Simulation summary

formula & case & method & remark & quadrupole coupling C_Q of ¹⁷O [MHz] & field-gradient asymmetry η \\
\hline
InGaZnO$_{4}$ (amorphous, low density, 5.24 g/cm³) & O atom (bonded to 2 In, 1 Ga and 1 Zn; to 1 In, 1 Ga and 1 Zn without the defect; 2.88 Å from the defect) at interstitial H (charge -1; as H on metal; nearest metals In at 1.7 Å, Ga at 2.7 Å, Zn at 3.0 Å, Zn at 3.3 Å and Ga at 3.5 Å) & r2SCAN & such values missed their lab check; a learned potential made the glass; usually not the lowest form at this charge & 3.33 & 0.32 \\